DFT results

Compound, Case, Method, Remark, ¹⁷O nuclear quadrupole coupling e²Qq/h [MHz], Spin-up minus spin-down electron count in the atom's Voronoi cell [electrons]
monoclinic ZrO2, "rhodium on the zirconium site, charge +2, spin 3/2, about C1 symmetry, nucleus: O with 4 Zr at 2.16 to 2.32 Å, 4.81 Å from the atom with the most spin", r2SCAN on HSE06 geometries, "a lower, rearranged state exists", -0.76, 0.028